Calculated properties

Q: What does HSE06-D3(BJ)//r2SCAN+rVV10 with a CCSD(T) cluster correction give for the etch step (*N)2(*NH)Sn(NH2) + HF(g) + H2O(g) → (*N)2(*NH)SnF + H2O(g) + NH3(g) (HF replacing NH2, with H2O as the proton's relay; Sn in place of the reacting Si atom) on (0001)-oriented β-Si3N4 covered by NH2 and NH species at respective areal densities of 6.0 and 6.0 per nm² (1.50 nm² surface cell) (remark: not checked against measurements; a proton is already shared or passed in the adsorbed state)?
A: The coadsorption energy E_coads of both reactant molecules (negative = bound) is -1.13 eV.